Simulation summary

We ran LDA on the (0 0 1) surface of ferrite (iron) (t$_{film}$ = 5.7 Å) and found that its net magnetic moment μ is 2.71 μB per atom.
We ran GGA-PBEsol on the (111) surface of Co (space group Fm-3m) (22.0 Å film) and found that its net magnetic moment μ is 1.63 μB per atom.